Simulation summary

Formula	Space group	Case	Method	min. optical phonon freq. at Γ (imag. as negative) [cm⁻¹]
NaHS	P2₁/m	+5.4% [001]/[010] shear strain	PBEsol	77.40
4H-Ge	-	(0001) biaxial strain, ε = +2.25%	LDA	50.20